First-principles data

crystal; system; functional; remark; partial charge of the reacting S atom at the transition state from Bader analysis [e]
Cu(111) (clean surface); "reaction [C4H9S]* + Cu(hfac)2 → hfac* + [C4H9S]Cu(hfac)* (Cu(hfac)2 = bis(hexafluoroacetylacetonato)copper) at a full inhibitor layer of butanethiol (bound by BuSH → C4H9S* + ½ H2; 6.1 per nm²), surface cell area 1.48 nm²"; r2SCAN+rVV10; "a surface atom is drawn up, over an unknown barrier; an inhibitor lifts off the surface, over an unknown barrier; includes a rearrangement of the surface"; -0.39